- Ga2Al4PNAs4 (Cm, No. 8): r2SCAN (remark: without LO-TO splitting) highest Γ-point phonon frequency 616 cm^-1
- V2TiWS8 (Pmm2): r2SCAN+D3(BJ) (remark: without LO-TO splitting) highest Γ-point phonon frequency 431 cm^-1